First-principles data

formula, system, functional, remark, result
Ge (germanium), "Bi_Ge–Bi_Ge pair, at the measured lattice, charge 0, atom: Ge with 3 Ge at 2.42 to 2.48 Å and 1 Bi at 2.66 Å, 2.7 Å from the defect", r2SCAN, -, QTAIM atomic charge of Ge in the ground state -0.07 e; Bader charge difference Δq of Ge (defective minus pristine crystal) -0.07 e
bare Cu(111) surface, "Ge atom (bonded to 4 O, and to Cu of the surface) of intact adsorbed Ge(OMe)4, coverage = 1.14/nm2", r2SCAN on r2SCAN+rVV10 geometries, "at best metastable, as a reacted form is lower", "Q_Bader of Ge (ground state) 1.69 e; QTAIM charge of Ge in the presence of the core hole, including the hole's charge 1.79 e; extra electrons in the adsorbate's Bader volumes with the core hole relative to the ground state (overestimate of charge transfer) 0.79"
AlN (aluminum nitride), "Sc_Al–Ge_Al pair, charge +1, atom: Ge with 4 N at 1.85 to 1.89 Å, part of the defect", r2SCAN, -, QTAIM atomic charge of Ge in the ground state 2.03 e